PBEsol gives a (110) slab of BiPdCa (about 7 Å thick, with lanthanum in place of the outermost calcium) a work function of 3.62 eV.
LDA predicts that the (001) surface of Zr2Ni7 [C2/m] (6.0 Å film) (remark: doubtful: it includes the strain energy of another functional's geometry) has a surface energy of 2.69 J/m2.
HSE06 gives the (010) surface of HfNb2TiO8 [Cmm2] (10.1 Å film) a calculated smallest direct gap of 0.386 eV and a largest spin moment on one atom of 0.684 μB.
r2SCAN gives a neutral In-on-Au antisite (site 1 of 5) in In3CuAu12 [P4/mmm] (calculated in a cell of 32 atoms) a mean outward shift of the defect site's first shell of neighbours of 0.009 Å and a largest shift of a host atom of 0.059 Å.
HSE06 gives B24C5As [Cm] (distant dopant pair) a calculated widest gap near the Fermi level of 3.022 eV and a calculated gap between filled and empty levels of 0.000 eV.
HSE06 predicts that the (0001) NpCl3 surface [P6_3/m] (thickness t = 10.5 Å) has an ionization energy of 5.85 eV.
HSE06 gives Cd substituting for Au in Ba2AuZn3 [Fmmm] (1 in 4) a density of states within about 0.4 eV of the Fermi level of 0.632 states/eV per atom.
HSE06 gives a neutral Ba vacancy (4-fold site) in Ba5SbP2 [Fmmm] (32-atom cell, from the pure elements) (remark: doubtful: it includes the strain energy of another functional's geometry) a defect formation energy of 0.50 eV.